{"formula": "SnSi2CGe2", "sg": "Imm2, no. 44", "xc": "GGA-PBEsol", "average volume per atom [Å3/atom]": 19.1}
{"formula": "lutetium aluminum gallium oxide (LuAlGa2O6)", "sg": "Cm, no. 8", "xc": "MACE-MPA-0 (machine-learned potential)", "remark": "doubtful", "average volume per atom [Å3/atom]": 11.7}